First-principles data

Compound	Symmetry	Theory	Remark	Result
TaWSi$_{4}$	P4/mmm, No. 123	r2SCAN, from the optical spectrum	-	Drude plasma frequency 3.96 eV
MgHCl	P4/nmm, No. 129	LDA	-	TD-DFT optical penetration depth δ$_{p}$ at λ = 30.4 nm 317.3 nm; TD-DFT optical penetration depth δ$_{p}$ at λ = 58.4 nm 19.9 nm; TD-DFT reflectivity R at λ = 30.4 nm 0.18 %; TD-DFT reflectivity R at λ = 58.4 nm 5.6 %; α⁻¹(30.4 nm)/α⁻¹(58.4 nm) 16.0
MgSe	P6$_{3}$/mmc, No. 194	r2SCAN	-	average electron effective mass 0.36 mₑ
Hf4In3C2Cl2	P-3m1	r2SCAN+rVV10, from the Fermi surface	-	average plasma frequency 3.57 eV
antiperovskite PdCu$_{3}$N	-	PBEsol, at 300 K with vibrations	-	atomic volume at room temperature with phonon contributions (PBEsol) 11.30 Å^3/atom
shandite-type Pd$_{3}$Pb$_{2}$S$_{2}$	-	r2SCAN	-	cell volume per atom 20.8 Å^3/atom
ZrVO$_{3}$(PO$_{4}$)	Pca2$_{1}$, No. 29	r2SCAN	without LO-TO splitting	highest Γ-point phonon frequency 1195 cm^-1
Cu$_{6}$Hg$_{3}$As$_{4}$S$_{12}$	R3, No. 146	HSE06	-	computed VBM–CBM gap 1.29 eV